Simulation summary

- Au2ScLa (P4/mmm, No. 123): r2SCAN La-5d N(E_F) per eV per La atom 1.00, La-4f N(E_F) per eV per La atom 0.13, Sc-3d N(E_F) per eV per Sc atom 0.63, Au-5d N(E_F) per eV per Au atom 0.075
- Mg2RbCs2Br7 (I4/mmm, No. 139): r2SCAN+rVV10 shifted to the HSE06 gap n_o(589 nm) 1.79, refractive index at 589 nm for light polarized along c 1.80
- PdLa4Se2S (P2/m, No. 10): r2SCAN+rVV10 density of electronic states at ε_F 0.58 per eV per atom
- Sr2Ba2Sb2S (I4/mmm, No. 139): r2SCAN+rVV10 energy separation ΔE to the next valence band 0.05 eV